DFT results

Compound; Symmetry; Case; Functional; Remark; Result
Tl3BiCl6; P42/m; electrons; r2SCAN + SOC; -; "Seebeck coefficient (1e+18 cm⁻³ doping, 600 K) -581 uV/K; Seebeck coefficient (1e+19 cm⁻³ doping, 600 K) -385 uV/K; Seebeck coefficient (1e+20 cm⁻³ doping, 600 K) -200 uV/K; Seebeck coefficient (1e+21 cm⁻³ doping, 600 K) -45 uV/K"
AgAlP2Se6; C2; electrons; r2SCAN + SOC; -; "Seebeck coefficient (1e+18 cm⁻³ doping, 600 K) -456 uV/K; Seebeck coefficient (1e+19 cm⁻³ doping, 600 K) -267 uV/K; Seebeck coefficient (1e+20 cm⁻³ doping, 600 K) -145 uV/K; Seebeck coefficient (1e+21 cm⁻³ doping, 600 K) -100 uV/K"
SmNbO4; C2/c; n-type carriers; DFT-HSE06; -; "Seebeck coefficient (1e+18 cm⁻³ doping, 600 K) -728 uV/K; Seebeck coefficient (1e+19 cm⁻³ doping, 600 K) -530 uV/K; Seebeck coefficient (1e+20 cm⁻³ doping, 600 K) -335 uV/K; Seebeck coefficient (1e+21 cm⁻³ doping, 600 K) -158 uV/K"
antifluorite K2S; -; n-type carriers; r2SCAN + SOC; -; "Seebeck coefficient (1e+18 cm⁻³ doping, 600 K) -458 uV/K; Seebeck coefficient (1e+19 cm⁻³ doping, 600 K) -264 uV/K; Seebeck coefficient (1e+20 cm⁻³ doping, 600 K) -100 uV/K"
ordered Mg0.8Zn0.2O; C2/m; holes; r2SCAN + SOC; -; "Seebeck coefficient (1e+18 cm⁻³ doping, 600 K) 801 uV/K; Seebeck coefficient (1e+19 cm⁻³ doping, 600 K) 603 uV/K; Seebeck coefficient (1e+20 cm⁻³ doping, 600 K) 406 uV/K; Seebeck coefficient (1e+21 cm⁻³ doping, 600 K) 216 uV/K"
hexagonal Pt2Si; -; n-type carriers; r2SCAN + SOC; The undoped crystal's own electrons and holes change the coefficient by 10 μV/K or more up to 10²¹ per cm³ at 300 K, up to 10²¹ at 600 K and up to 10²¹ at 900 K, and the second set's often at heavier doping and lower temperature too. Those values, of which some even have their sign reversed, hang on the overlap, and on giving electrons and holes the same relaxation time. HSE06 gives these bands no gap; "Seebeck coefficient (1e+18 cm⁻³ doping, 600 K) 14 uV/K; Seebeck coefficient (1e+19 cm⁻³ doping, 600 K) 14 uV/K; Seebeck coefficient (1e+20 cm⁻³ doping, 600 K) 14 uV/K; Seebeck coefficient (1e+21 cm⁻³ doping, 600 K) 15 uV/K"
WO3; P21/c; n-type carriers; r2SCAN + SOC; -; "Seebeck coefficient (1e+18 cm⁻³ doping, 600 K) -649 uV/K; Seebeck coefficient (1e+19 cm⁻³ doping, 600 K) -451 uV/K; Seebeck coefficient (1e+20 cm⁻³ doping, 600 K) -255 uV/K; Seebeck coefficient (1e+21 cm⁻³ doping, 600 K) -85 uV/K"
Cu3NbTe3Se; R3m; n-type carriers; HSE06 + SOC; -; "Seebeck coefficient (1e+18 cm⁻³ doping, 600 K) -687 uV/K; Seebeck coefficient (1e+19 cm⁻³ doping, 600 K) -489 uV/K; Seebeck coefficient (1e+20 cm⁻³ doping, 600 K) -293 uV/K; Seebeck coefficient (1e+21 cm⁻³ doping, 600 K) -112 uV/K"
Ta4Co5As5; I-4; n-type carriers; HSE06 + SOC; -; "Seebeck coefficient (1e+18 cm⁻³ doping, 600 K) -755 uV/K; Seebeck coefficient (1e+19 cm⁻³ doping, 600 K) -556 uV/K; Seebeck coefficient (1e+20 cm⁻³ doping, 600 K) -358 uV/K; Seebeck coefficient (1e+21 cm⁻³ doping, 600 K) -168 uV/K"
Ba3Ta2S8; P2/m; holes; HSE06 + SOC; -; "Seebeck coefficient (1e+18 cm⁻³ doping, 600 K) 574 uV/K; Seebeck coefficient (1e+19 cm⁻³ doping, 600 K) 377 uV/K; Seebeck coefficient (1e+20 cm⁻³ doping, 600 K) 189 uV/K; Seebeck coefficient (1e+21 cm⁻³ doping, 600 K) 74 uV/K"
Mg2ZnTe3; Cc; holes; HSE06 + SOC; -; "Seebeck coefficient (1e+18 cm⁻³ doping, 600 K) 608 uV/K; Seebeck coefficient (1e+19 cm⁻³ doping, 600 K) 410 uV/K; Seebeck coefficient (1e+20 cm⁻³ doping, 600 K) 220 uV/K; Seebeck coefficient (1e+21 cm⁻³ doping, 600 K) 72 uV/K"
(NH4)2SrFe(CN)6; P21/c; n-type carriers; r2SCAN + SOC; The electrons are so heavy that they may hop rather than move in bands, which the calculation assumes; "Seebeck coefficient (1e+18 cm⁻³ doping, 600 K) -764 uV/K; Seebeck coefficient (1e+19 cm⁻³ doping, 600 K) -565 uV/K; Seebeck coefficient (1e+20 cm⁻³ doping, 600 K) -366 uV/K; Seebeck coefficient (1e+21 cm⁻³ doping, 600 K) -164 uV/K"
Sr4AsNTe; Cmcm; electrons; r2SCAN + SOC; The undoped crystal's own electrons and holes change the coefficient by 10 μV/K or more up to 10¹⁸ per cm³ at 900 K, and the second set's often at heavier doping and lower temperature too. Those values hang on the gap, and on giving electrons and holes the same relaxation time. r2SCAN usually makes a gap too narrow. HSE06 gives these bands a gap of 1.13 eV; "Seebeck coefficient (1e+18 cm⁻³ doping, 600 K) -458 uV/K; Seebeck coefficient (1e+19 cm⁻³ doping, 600 K) -268 uV/K; Seebeck coefficient (1e+20 cm⁻³ doping, 600 K) -105 uV/K"
CuAlGeTe4; I-4; n-type carriers; HSE06 + SOC; -; "Seebeck coefficient (1e+18 cm⁻³ doping, 600 K) -461 uV/K; Seebeck coefficient (1e+19 cm⁻³ doping, 600 K) -278 uV/K; Seebeck coefficient (1e+20 cm⁻³ doping, 600 K) -118 uV/K; Seebeck coefficient (1e+21 cm⁻³ doping, 600 K) -64 uV/K"
LaYO2(O2); Cm; holes; HSE06 + SOC; -; "Seebeck coefficient (1e+18 cm⁻³ doping, 600 K) 809 uV/K; Seebeck coefficient (1e+19 cm⁻³ doping, 600 K) 611 uV/K; Seebeck coefficient (1e+20 cm⁻³ doping, 600 K) 413 uV/K; Seebeck coefficient (1e+21 cm⁻³ doping, 600 K) 220 uV/K"
HfNi3; R-3m; n-type carriers; r2SCAN + SOC; The undoped crystal's own electrons and holes change the coefficient by 10 μV/K or more up to 10²¹ per cm³ at 300 K, up to 10²¹ at 600 K and up to 10²¹ at 900 K, and the second set's often at heavier doping and lower temperature too. Those values hang on the overlap, and on giving electrons and holes the same relaxation time. HSE06 gives these bands no gap; "Seebeck coefficient (1e+18 cm⁻³ doping, 600 K) -14 uV/K; Seebeck coefficient (1e+19 cm⁻³ doping, 600 K) -14 uV/K; Seebeck coefficient (1e+20 cm⁻³ doping, 600 K) -15 uV/K; Seebeck coefficient (1e+21 cm⁻³ doping, 600 K) -20 uV/K"
LuAuSi; P-6m2; n-type carriers; HSE06 + SOC; -; "Seebeck coefficient (1e+18 cm⁻³ doping, 600 K) -15 uV/K; Seebeck coefficient (1e+19 cm⁻³ doping, 600 K) -16 uV/K; Seebeck coefficient (1e+20 cm⁻³ doping, 600 K) -18 uV/K; Seebeck coefficient (1e+21 cm⁻³ doping, 600 K) -31 uV/K"
ordered Mg0.75Hg0.25O; Cmmm; holes; r2SCAN + SOC; The undoped crystal's own electrons and holes change the coefficient by 10 μV/K or more up to 10¹⁸ per cm³ at 900 K, and the second set's often at heavier doping and lower temperature too. Those values hang on the gap, and on giving electrons and holes the same relaxation time. r2SCAN usually makes a gap too narrow. HSE06 gives these bands a gap of 2.09 eV; "Seebeck coefficient (1e+18 cm⁻³ doping, 600 K) 697 uV/K; Seebeck coefficient (1e+19 cm⁻³ doping, 600 K) 499 uV/K; Seebeck coefficient (1e+20 cm⁻³ doping, 600 K) 301 uV/K; Seebeck coefficient (1e+21 cm⁻³ doping, 600 K) 120 uV/K"
Sr6P3N; R-3; n-type carriers; r2SCAN + SOC; -; "Seebeck coefficient (1e+18 cm⁻³ doping, 600 K) -418 uV/K; Seebeck coefficient (1e+19 cm⁻³ doping, 600 K) -227 uV/K; Seebeck coefficient (1e+20 cm⁻³ doping, 600 K) -79 uV/K"
BiTaF8; P21/m; holes; HSE06 + SOC; The holes are so heavy that they may hop rather than move in bands, which the calculation assumes; "Seebeck coefficient (1e+18 cm⁻³ doping, 600 K) 792 uV/K; Seebeck coefficient (1e+19 cm⁻³ doping, 600 K) 593 uV/K; Seebeck coefficient (1e+20 cm⁻³ doping, 600 K) 395 uV/K; Seebeck coefficient (1e+21 cm⁻³ doping, 600 K) 200 uV/K"
Ag2InGaS4; I-4; n-type carriers; r2SCAN + SOC; -; "Seebeck coefficient (1e+18 cm⁻³ doping, 600 K) -356 uV/K; Seebeck coefficient (1e+19 cm⁻³ doping, 600 K) -173 uV/K; Seebeck coefficient (1e+20 cm⁻³ doping, 600 K) -56 uV/K"
CsAgCl2; Cmcm; n-type carriers; r2SCAN + SOC; -; "Seebeck coefficient (1e+18 cm⁻³ doping, 600 K) -471 uV/K; Seebeck coefficient (1e+19 cm⁻³ doping, 600 K) -276 uV/K; Seebeck coefficient (1e+20 cm⁻³ doping, 600 K) -108 uV/K"
Ag2SiS3; P21/c; n-type carriers; HSE06 + SOC; -; "Seebeck coefficient (1e+18 cm⁻³ doping, 600 K) -417 uV/K; Seebeck coefficient (1e+19 cm⁻³ doping, 600 K) -226 uV/K; Seebeck coefficient (1e+20 cm⁻³ doping, 600 K) -78 uV/K"
DyBi2O4I; P4/mmm; n-type carriers; r2SCAN + SOC; -; "Seebeck coefficient (1e+18 cm⁻³ doping, 600 K) -421 uV/K; Seebeck coefficient (1e+19 cm⁻³ doping, 600 K) -230 uV/K; Seebeck coefficient (1e+20 cm⁻³ doping, 600 K) -80 uV/K"